{"compound": "gas-phase electron-impact dissociative ionization e + Fe(CO)3(PF3) → Fe(CO)3⁺ + PF3 + 2e", "method": "B2GP-PLYP-D3(BJ)//ωB97X-D3(BJ)", "remark": "not checked against measurements; a ground state's spin is unsure; spin-contaminated", "0 K thermochemical threshold energy [eV]": 9.16}